r2SCAN meta-GGA predicts that TiCr2Mn3 in P4/mmm has a mean Bader atomic volume of titanium of 11.4 Å^3, a mean Bader atomic volume of chromium of 13.6 Å^3 and a mean Bader atomic volume of manganese of 15.6 Å^3. r2SCAN meta-GGA gives tetragonal Ti₆FeIr in I4/mmm, no. 139 a mean Bader atomic volume of titanium of 13.9 Å^3, a mean Bader atomic volume of iron of 16.8 Å^3 and a mean Bader atomic volume of iridium of 24.8 Å^3. r2SCAN meta-GGA gives rhombohedral Hf₃C₂ in R3̄m, no. 166 a mean Bader atomic volume of hafnium of 15.5 Å^3 and a mean Bader atomic volume of carbon of 14.0 Å^3. r2SCAN+rVV10 gives Ba2Ag4Bi3Sb in P-4m2 a mean Bader atomic volume of barium of 28.8 Å^3, a mean Bader atomic volume of silver of 23.6 Å^3, a mean Bader atomic volume of bismuth of 33.1 Å^3 and a mean Bader atomic volume of antimony of 31.8 Å^3.